According to r2SCAN+rVV10, the reaction Si2H6(g) → SiH3* + SiH3* (dissociative adsorption; SiH3 goes to the P atom and SiH3 to the In atom) at the two atoms of one dimer (bare In and bare P) on mixed-dimer (2×4) reconstruction of clean InP(001) (2.77 nm² surface cell) (remark: not checked against measurements; the path's product lies well above the lowest) has an E_rxn (product vs. separated reactants) of -0.05 eV. According to r2SCAN on HSE06 geometries, a complex of P at the Si position and vanadium at the Si position in 4H-SiC (4H polytype, charge +1, spin 1/2, on the quasi-cubic site of Si and the quasi-cubic site of Si, about C1 symmetry, nucleus: Si with 4 C at 1.87 to 1.89 Å, 3.1 Å from the atom with the most spin) has a net spin within the atom's Voronoi cell of 0.011 electrons. According to r2SCAN, a Ga atom (bonded to 4 O; 3.78 Å from the defect) at interstitial H (charge -1; as H on metal; nearest metals Ga at 1.6 Å, Ga at 2.3 Å, Ga at 2.8 Å, Ga at 2.9 Å and Zn at 3.0 Å) in a-GaZnO (Ga:Zn = 5:1) (remark: not checked against measurements; a learned potential made the glass; usually not the lowest form at this charge; without the cell's charged background, about 0.2 eV higher per unit of positive charge; with the core hole its sign may differ) has a Ga 1s binding energy shift without final-state effects, relative to the Ga average in the defect-free film of 0.04 eV and an initial-state contribution to the Ga 1s binding energy shift, referenced to the same atom with no defect present of -0.31 eV. According to r2SCAN+rVV10, SiHCl3 adsorbed on hydroxylated hexagonal La2O3(0001) with 10.0 OH per nm² (non-dissociative adsorption, θ = 0.83 nm⁻²) (remark: not checked against measurements; one of several forms of this termination; the surface is metastable, as it has a lower form; at best metastable, as a reacted form is lower in r2SCAN+rVV10) has an E_ads (negative for stable adsorption) of -2.19 eV. At the HSE06 on r2SCAN geometries level, Cr substituting for Si at the 30° Shockley partial in Si (Fd-3m) (Burgers vector 1/6⟨112⟩, line along ⟨110⟩, glide plane (111), core structure: glide set, with its core atoms paired along the line, one defect per 15.4 Å of line) (remark: the same calculation in r2SCAN missed its lab check) shows a defect–dislocation binding energy at EF = EV + 0.16 eV, positive for attraction of 0.54 eV and a defect–dislocation binding energy at EF = EV + 1.11 eV, positive for attraction of 0.93 eV. At the RPBE level, Ir diffusion in bulk hcp Ru (remark: the same calculation in r2SCAN missed its lab check) shows an activation enthalpy of diffusion, including any defect formation enthalpy of 5.02 eV. At the HSE06 level, interstitial O in 2H-MoTe2 (P63/mmc) (remark: a lower state may be missing; a charge may not be stable; this method missed its lab check) shows an E(0/-1) - E_VBM of 1.14 eV and an E_CBM - E(0/-1) of 0.07 eV. At the PBEsol level, B at the Σ11 (113)[1-10] symmetric tilt grain boundary in fcc Au (one solute atom per 0.71 nm²) (remark: only its sign in r2SCAN was checked against measurements) shows a Rice-Wang change in work of separation per solute atom, solute left in its as-cleaved position (negative if embrittling) of -0.16 eV. According to r2SCAN+rVV10 on rev-vdW-DF2 geometries, an ordered monolayer of the sulfonic acid C8H18O3S (R-SO3H → RSO3* + H*, R = octyl, H* on a surface anion) on bare (100) surface of MgO (Γ = 3.25 molecules nm⁻², 2/cell) (remark: not checked against measurements) has an energy of reaction per attached molecule starting from the unfunctionalised substrate and the gas (negative if downhill) of -2.87 eV. At the DD-r2SCAN level, Al on Si's site next to Al on Si's site in beta-Si3N4 (P63/m) (in its lowest form at each charge) (remark: not checked against measurements) shows a defect relaxation volume for q = 0 of 6.7 Å^3, a biaxial strain coefficient of the formation energy, (001) plane, tensile strain positive, charge state q = 0 of -318 meV/%, a strain derivative of the defect formation energy for uniaxial stress along [100] (tensile strain positive), charge state 0, minimum over defect orientations of -118 meV/% and a strain derivative of the defect formation energy for uniaxial stress along [100] (tensile strain positive), charge state 0, maximum over defect orientations of -74 meV/%. At the r2SCAN level, an O atom (bonded to 2 Ga and 1 Zn; 3.95 Å from the defect) at an O vacancy (charge +2; the missing O was bonded to 1 In, 1 Ga and 1 Zn; nearest metals Zn at 1.7 Å, Ga at 1.9 Å, In at 2.3 Å, Ga at 3.5 Å and Ga at 3.8 Å) in In-Ga-Zn oxide (amorphous, 2:3:1 metal atomic ratio) (remark: such values missed their lab check; a learned potential made the glass) shows a ¹⁷O quadrupole coupling constant (C_Q) of 4.28 MHz and an electric-field-gradient (EFG) asymmetry η of 0.67. At the r2SCAN level, an O vacancy with added 2 H near the interface of amorphous La2O3 on amorphous SiO2 (1.6 Å into the amorphous SiO2 from interface 1) (remark: one site in one model; one charge is only metastable; the same calculation in HSE06 missed its lab check) shows a (+1/0) charge transition level above the a-La2O3 VBM of -0.44 eV. At the HSE06 ΔSCF level, an added P atom (bonded to 2 O at 1.54 to 1.70 Å and 1 P at 2.36 Å; 0.4 Å into the InP from the interface) at P on In's site (charge 0; 0.4 Å into the InP from the interface) in a stack of Al2O3 film on the In-terminated InP(001) substrate (remark: atoms' shifts narrowly missed their lab check; one small model of the interface; this charge may be bound only by the small cell) shows a ΔEB(P 2p) with respect to the mean EB inside the InP without the defect of 2.66 eV. According to optB88-vdW//rev-vdW-DF2, CHCHC* → CHC* + CH* on Ir(100) (remark: the same calculation in rev-vdW-DF2 missed its lab check) has a reaction barrier measured from the adsorbed reactant of 1.04 eV. At the LAK on r2SCAN geometries level, hexagonal AlN (P63mc) in which C substitutes for 1.39% of the Al (dopant concentration 6.7×10²⁰ cm⁻³) (periodic array of neutral dopants, undoped r2SCAN lattice, site symmetry m, no SOC) (remark: not checked against measurements; another form is close in energy, and other methods may prefer it) shows a doping-induced shift of the lowest majority-spin CBM sublevel of -0.194 eV, a spectral weight of the lowest CBM-derived majority-spin level of 74 %, a majority-spin energy shift due to doping of the second-lowest-lying level of the split conduction band bottom of 0.396 eV and a majority-spin weight of the second-lowest level split from the CBM of 22 %. At the HSE06 ΔSCF on r2SCAN+rVV10 geometries level, a C atom (bonded to H, N and C; C-N 1.35 Å, C-C 1.38 Å) of intact adsorbed pyridine on F-covered AlN(0001) (3 F per 4 topmost Al) (at a coverage of 1.00/nm²) (remark: not checked against measurements; the slab has an unscreened polarization field; a bond of the surface opens) shows a C 1s core-level shift relative to C bound to H, N and C in pyridine vapour of 0.19 eV. According to r2SCAN+rVV10, an m-ZrO2 (001) slab in vacuum (P21/c, 6 cation layers) (p(2×1), clean surfaces, 1 Ba on Zr sites plus 1 O vacancy per 54 Å², dopants one cation layer below the surface) (remark: not checked against measurements; includes a lasting rearrangement of the host) has an average effective coordination number of Ba of 7.2, an average Ba bond length of 2.633 angstrom, a ⟨q_Bader⟩ of Ba of 1.59 e, a smallest separation between barium and a vacant oxygen site of 1.82 angstrom and an average change in the vectors between bonded atoms far from any dopant of 0.03 angstrom. According to RPBE on r2SCAN geometries, La migration by the vacancy mechanism in MoSi2 (I4/mmm) (on Si's site, paired with a vacancy of Si, rich limits set by the pure elements or spontaneous vacancies, ignoring other compounds) (remark: the same calculation in r2SCAN missed its lab check; may not be converged with the cell's size; diffusion in real samples may be far faster) has an activation energy for diffusion including vacancy formation in the molybdenum-rich limit of 1.02 eV and an activation energy for diffusion including vacancy formation in the silicon-rich limit of 1.71 eV. According to HISS, O at an interstitial site in amorphous In-Ga-Zn oxide (In:Ga:Zn = 2:1:2 at. ratio) (site hosting a peroxide (O₂²⁻) unit at defect charge 0, one O lying 1.94 and 1.95 Å from two Zn atoms, the other 1.90 Å from Ga and 2.10 Å from Zn) (remark: a learned potential made the glass; not checked against measurements, and a related check on crystals missed; a single hole may be bound too weakly; one site in one model; includes a lasting rearrangement of the glass; a lower form of another sort isn't counted) has a U_eff of -1.14 eV. At the r2SCAN on HSE06 geometries level, a complex of Sr at the Hf position and Ti at the Hf position in monoclinic HfO2 (charge -1, spin 1/2, about C1 symmetry, nucleus: Sr with 7 O at 2.27 to 2.55 Å, part of the defect, 4.45 Å from the atom with the most spin) (remark: this charge is never the stable one; the sign means little, as η is near 1) shows a ⁸⁷Sr QCC (eQV_zz/h) of 87.3 MHz. At the PBEsol on r2SCAN geometries level, sodium impurity atoms dissolved in Ta2N (P-31m) (element-rich limits at μi = μi(pure element) or where a vacancy formation energy reaches zero, other compounds neglected) (remark: not checked against measurements) shows a Q_int (equilibrium, Ta-rich, from the most stable site) of 6.84 eV and a Q_int (equilibrium, N-rich, from the most stable site) of 8.42 eV. According to PBEsol, the band of the O-H stretch of hydrogen-bonded OH bonded to Ga and In (one mode per cell) at the reacting site after the step O-SiH2(NEt2)* + H2O → O-SiH2(OH)* + HNEt2 (earlier: SiH2(NEt2)2 binds at O-H and loses NEt2 as HNEt2) on a-InGaZnO4 with 6.9 surface OH sites per nm² (cell area 1.2 nm²) (remark: one small patch, and a learned potential made the glass; the product may have lower forms) has a mean bond length ⟨r⟩ of the stretching bonds of 1.013 angstrom. According to PBEsol, an isolated Hf adatom at the A-type step (square microfacet) of Ag(111) (remark: the same calculation in r2SCAN+rVV10 missed its lab check on metal adatoms; the adatom is metastable, as it's lower once it enters or rearranges the surface) has a ΔE_ads at the bottom of the step, from the free atom (negative for exothermic adsorption) of -4.969 eV. According to r2SCAN, an O vacancy with added 2 F near the interface of SiO2 on Si0.75Ge0.25(001) strained to Si (0.4 Å deep in a-SiO2, measured from interface 1) (remark: one site in one model; one charge is only metastable; the same calculation in HSE06 missed its lab check) has a defect transition level (+2/0) above EV of Si0.75Ge0.25 of -0.90 eV.